{"compound": "Si32C16O48H32 supercell representing OSG (SiCOH) with one CH2 bridge per three oxygen bridges", "system": "reaction Si-C + H2S → Si-SH + H-C of one molecule with one Si-C bond, after reaction at one Si–C bond (1.85 Å) chosen for its low-lying transition state, where the attacked Si had 2 O and 2 C neighbors and the leaving C had 2 H and 2 Si, at 106°, 111° and 114° to the bond", "method": "r2SCAN+rVV10", "remark": "the glass is a bond-switching model", "partial charge of the attacked silicon from Bader analysis [e]": 3.01, "net Bader charge on the departing C [e]": -0.84, "Bader charge on the S atom of the molecule [e]": -0.69, "atoms-in-molecules (AIM) net charge of the transferred hydrogen [e]": 0.05}
{"compound": "reaction Co(acac)2* → Co(acac)* + acac* on Si-terminated CoSi2(111) precovered with 4.7 I per nm²", "system": "1.49 nm² cell, acac: acetylacetonate", "method": "r2SCAN+rVV10//rev-vdW-DF2", "remark": "the same calculation in rev-vdW-DF2 missed its lab check on clean surfaces' barriers; getting through the layer probably has a higher barrier; may be bound too weakly, as this method favours another spin; it binds differently on the clean surface; the top lies below the separated reactants or products", "transition-state energy relative to that on the clean surface, both referenced to the gas phase [eV]": 0.59}
{"compound": "GeTe", "space_group": "R3m", "system": "polar rhombohedral, pulled along [2-1-10], all other stress components relaxed to zero", "method": "DFT-r2SCAN", "remark": "past the first instability in r2SCAN", "frequency of the softest non-translational phonon mode in a small supercell under 5% tensile strain (negative values denote imaginary modes) [THz]": 1.44, "frequency of the softest non-translational phonon mode in a small supercell under 10% tensile strain (negative values denote imaginary modes) [THz]": -1.58, "frequency of the softest non-translational phonon mode in a small supercell under 17.5% tensile strain (negative values denote imaginary modes) [THz]": -2.29}
{"compound": "amorphous indium gallium zinc oxide with an atomic ratio of In:Ga:Zn = 2:3:1", "system": "O atom (bonded to 1 In, 1 Ga and 2 Zn; 2.99 Å from the defect) at an O vacancy with one H 3.0 Å away (charge -1; as H on metal; the missing O was bonded to 2 Ga and 1 Zn; the metals nearest to the vacant site are Zn at 1.8 Å, In at 2.0 Å, In at 2.5 Å, Ga at 3.3 Å and Ga at 3.5 Å)", "method": "HSE06 on r2SCAN geometries", "remark": "such values missed their lab check; a learned potential made the glass; metals trap two of the electrons, and in HSE06 such forms are almost never as stable as charge +1; includes a lasting rearrangement of the glass; the sign means little, as η is near 1", "¹⁷O quadrupole coupling constant (C_Q) [MHz]": -2.73}
{"compound": "monolayer H-WTe2 on a polar monolayer of α-In2Se3-type Ga2S3", "system": "1×1 on 1×1 cells, the polar layer strained to fit, the polar layer's dipole away from H-WTe2, which lies on its sixfold side", "method": "r2SCAN+rVV10", "remark": "not checked against measurements", "interlayer binding energy E_b [meV/Å²]": 20.25, "distance from the top atomic plane of the lower layer to the bottom atomic plane of the upper layer [Å]": 3.310, "step in the planar-averaged electrostatic potential, upper vacuum minus lower [V]": -1.460, "electron transfer from the polar layer to H-WTe2 [×10¹² cm⁻²]": -5.86}
{"compound": "zinc-blende GaAs", "space_group": "F-43m", "system": "Au on Ga's site, in its lowest form at each charge", "method": "DD-r2SCAN", "remark": "the spin is unsure", "lowest eigenvalue of the elastic dipole tensor in charge state 0 (positive for lattice expansion) [eV]": -1.0, "intermediate principal elastic dipole component, charge 0 (sign convention: positive = expansive) [eV]": 0.0, "maximum eigenvalue of the elastic dipole tensor P_ij for q = 0 (positive = expansive) [eV]": 6.6}
{"compound": "shorted capacitor of wurtzite Al0.67Sc0.33N (0001) on Pt(111) and under Nb-ended NbN(111)", "system": "8 cation planes thick, ordered alloy with zigzag chains of the rarer cation, fcc Pt and rock-salt NbN strained to fit the film, abrupt single-domain model, polarized toward the top interface", "method": "r2SCAN+rVV10", "remark": "not checked against measurements", "average out-of-plane polar off-centering of cations relative to anions in the bulk [Å]": 0.50}
{"compound": "oxygen-deficient HfO2 in the antipolar Pbca phase, with 1.56% of oxygen sites empty and no charge compensation", "system": "lattice-matched to the (001) plane of the polar phase at 0% biaxial strain, in its own lowest-energy orientation, Hf32O63 supercell", "method": "HSE06 on r2SCAN+rVV10 geometries", "remark": "not checked against measurements", "calculated VBM–CBM gap (counting any defect levels) [eV]": 2.8}